Computed values

Compound	Symmetry	Case	Theory	Distance from the Bi atom to its nearest neighbour, N (charge -2) [Å]	Displacement of the Bi atom from the lattice site (charge -2) [Å]
Al₇BN₈	Cm	Bi_B defect, atomically ordered alloy	r2SCAN	2.32	0.30